Simulation summary

formula & method & remark & result \\
\hline
NdAlO3(10-14)/rhombohedral LaAlO3(11-20) heterojunction & r2SCAN+rVV10 with HSE06 band edges & 4f levels left out & VBM of NdAlO3 relative to LaAlO3 0.0985 eV; CBM of NdAlO3 relative to LaAlO3 0.531 eV \\
RuAl(100) on top of AgGaS2(101) & r2SCAN+rVV10 with HSE06 band edges & this method failed a lab check: a barrier's change between two metals on one substrate & Ec − EF at the interface 1.10 eV; EF − Ev at the interface 1.17 eV \\
Pm-3m KMgF3(100) on P42/mnm GeO2(100) & r2SCAN+rVV10 with HSE06 band edges & - & VBM of KMgF3 relative to GeO2 0.218 eV; CBM of KMgF3 relative to GeO2 6.27 eV \\
MgI2(0001)/BaMoO4(112) heterojunction & r2SCAN+rVV10 with HSE06 band edges & - & VBM of MgI2 relative to BaMoO4 1.26 eV; CBM of MgI2 relative to BaMoO4 -0.130 eV \\